DFT results

We ran r2SCAN on Al2As2GaSb [No. 44] (+3.6% biaxial strain in the (010) plane) and found that its lowest optical phonon at the zone centre (negative if imaginary) is 79.16 cm⁻¹, its mean lattice thermal conductivity at 300 K is 26.93 W/(m K) and its mean lattice thermal conductivity at 300 K with a single isotope of each element is 27.42 W/(m K). When Sr2PdPtSb2 [Pc] (on the lattice of Sr2PdPtAs2) is calculated with r2SCAN, the lowest optical phonon at the zone centre (negative if imaginary) is 45.10 cm⁻¹. We ran PBEsol on AuMg2Sr [No. 63] and found that its lowest optical phonon at the zone centre (negative if imaginary) is 52.56 cm⁻¹. When GeLi2S2Se2Sr [No. 42] is calculated with PBEsol, the lowest optical phonon at the zone centre (negative if imaginary) is 81.27 cm⁻¹, the mean electronic relative permittivity is 5.736 and the long-wavelength refractive index (mean over directions) is 2.395. We ran PBEsol on NiPt2Y2 [No. 71] and found that its lowest optical phonon at the zone centre (negative if imaginary) is 58.66 cm⁻¹, its electron-phonon coupling constant λ is 0.938 and its electrons' mean free path at 300 K is 1.890 nm. We ran PBEsol on AlAsGaSb [No. 156] (at 6 GPa) and found that its lowest optical phonon at the zone centre (negative if imaginary) is 34.15 cm⁻¹, its mean lattice thermal conductivity at 300 K is 17.13 W/(m K), its lattice thermal conductivity across the c axis at 300 K is 18.64 W/(m K), its lattice thermal conductivity along the c axis at 300 K is 14.10 W/(m K) and its mean lattice thermal conductivity at 300 K with a single isotope of each element is 17.33 W/(m K). When Ag2Al3Sc [No. 191] (on the lattice of ScCu2Al3) is calculated with r2SCAN, the lowest optical phonon at the zone centre (negative if imaginary) is -74.23 cm⁻¹. We ran GFN1-xTB (tight binding) on Mo2S2Se4W [No. 8] (+2.4% uniaxial strain along [010], other dimensions held) and found that its lowest optical phonon at the zone centre (negative if imaginary) is 77.58 cm⁻¹. When Nb2TiMo2 [I4/mmm] is calculated with PBEsol, the lowest optical phonon at the zone centre (negative if imaginary) is 94.91 cm⁻¹, the resistivity from phonons at 300 K (in the basal plane) is 22.06 μΩ cm, the resistivity from phonons at 300 K (along c) is 42.58 μΩ cm, the electron-phonon coupling constant λ is 1.037 and the electrons' mean free path at 300 K is 2.828 nm. When Mg5Pd [No. 189] is calculated with HSE06, the lowest optical phonon at the zone centre (negative if imaginary) is 80.06 cm⁻¹. We ran r2SCAN on BaCd3Pt [No. 107] (on the lattice of BaPtIn3) and found that its lowest optical phonon at the zone centre (negative if imaginary) is 36.42 cm⁻¹. We ran r2SCAN on α-cristobalite SiO2 [P41212] (+2% biaxial strain in the (100) plane) and found that its lowest optical phonon at the zone centre (negative if imaginary) is 36.84 cm⁻¹. When Au2SbSn [No. 166] (+1.5% biaxial strain in the (11-20) plane, other dimensions held) is calculated with PBEsol, the lowest optical phonon at the zone centre (negative if imaginary) is 73.78 cm⁻¹. When BiGaInP [No. 156] is calculated with SevenNet-l3i5 (machine-learned potential), the lowest optical phonon at the zone centre (negative if imaginary) is 46.10 cm⁻¹. When stannite Ag2S4SiZn is calculated with r2SCAN+D3(BJ)-ATM, the lowest optical phonon at the zone centre (negative if imaginary) is 47.19 cm⁻¹, the mean electronic relative permittivity is 5.915 and the long-wavelength refractive index (mean over directions) is 2.432. When CoNi2PtSi2 [No. 99] is calculated with r2SCAN, the lowest optical phonon at the zone centre (negative if imaginary) is 106.9 cm⁻¹. We ran r2SCAN on OSc2Zn [No. 160] (on the lattice of MgSc2O) and found that its lowest optical phonon at the zone centre (negative if imaginary) is 81.93 cm⁻¹. When Cl2HfTe [No. 160] is calculated with r2SCAN, the lowest optical phonon at the zone centre (negative if imaginary) is 86.33 cm⁻¹. We ran vdW-DF on AgF6Ti [No. 2] and found that its lowest optical phonon at the zone centre (negative if imaginary) is 90.16 cm⁻¹. When As4B3Sc [No. 115] is calculated with HSE06, the lowest optical phonon at the zone centre (negative if imaginary) is -28.78 cm⁻¹. We ran PET-OMAD-S (machine-learned potential) on Ta2GaB [R3m] (on the lattice of Ta2GaC) and found that its lowest optical phonon at the zone centre (negative if imaginary) is 116.1 cm⁻¹. We ran MACE-MPA-0 (machine-learned potential) on KLiO [I4/mmm] and found that its lowest optical phonon at the zone centre (negative if imaginary) is 62.09 cm⁻¹. When PtScZn [No. 107] is calculated with PET-OMat-S (machine-learned potential), the lowest optical phonon at the zone centre (negative if imaginary) is 107.7 cm⁻¹. We ran PBEsol on Ba2ScTaO6 [P4/mmm] and found that its lowest optical phonon at the zone centre (negative if imaginary) is 71.81 cm⁻¹, its mean electronic relative permittivity is 5.047, its long-wavelength refractive index (mean over directions) is 2.247 and its birefringence (extraordinary less ordinary index) is 0.020.